Pt$_{2}$Co (space group I4/mmm, No. 139), under biaxial strain of -1% in the (001) plane
functional: DFT (PBEsol)
calculated bandgap energy: 0.0 eV